Sb3 Sc4 Se1 (space group Pmm2) by r2SCAN+SOC → N(E) within ~0.2 eV of E_F 0.401 states/eV per atom
Nb4Au (space group I4/m) by SOGGA11 → N(E) within ~0.2 eV of E_F 0.963 states/eV per atom
Cl5 Fr2 O1 W1 (space group I4mm) by TASK → N(E) within ~0.2 eV of E_F 0.551 states/eV per atom
Li1 P1 Sn1 (space group P6_3mc) by revTPSS → N(E) within ~0.2 eV of E_F 0.303 states/eV per atom
Co2 Hf1 Zn1 Zr1 (space group Imm2), +2.25% uniaxial deformation along [010] by GGA-PBEsol → N(E) within ~0.2 eV of E_F 0.908 states/eV per atom, E(ε) − E(0) 4.806 meV atom⁻¹, uniaxial stress (+ tensile, − compressive) 4.221 GPa
W (space group P6/mmm) by PBEsol+SOC → N(E) within ~0.2 eV of E_F 1.188 states/eV per atom, mean carrier speed at the Fermi energy 3.265 10⁵ m/s
C1 Ga1 Ta1 Ti1 (space group P-3m1), under biaxial strain of +3% in the (0001) plane by r2SCAN+SOC → N(E) within ~0.2 eV of E_F 0.335 states/eV per atom, E(ε) − E(0) 26.32 meV atom⁻¹, direction-averaged in-plane stress σ_ip (positive for tension) 9.645 GPa
Ir1 Mg1 Ru1 Ti1 (space group F-43m), under biaxial strain of +1% in the (111) plane by OFR2 → N(E) within ~0.2 eV of E_F 0.693 states/eV per atom, mean carrier speed at the Fermi energy 4.458 10⁵ m/s, E(ε) − E(0) 2.745 meV atom⁻¹, direction-averaged in-plane stress σ_ip (positive for tension) 3.327 GPa